| formula | symmetry | theory | remark | computed least direct gap [eV] |
|---|---|---|---|---|
| Ba5Er2Al2ZrO13 | P63/mmc | HSE | 4f levels left out | 3.91 |